DFT results

Q: What does r2SCAN give for PtCuSbS₃ (P2₁2₁2₁, no. 19)?
A: The 5p-projected electron count per Sb site in the occupied bands is 2.5, the 3p-projected electron count per S site in the occupied bands is 4.6 and the normalized first moment of the occupied S 3p projected density of states about the VBM is -4.13 eV.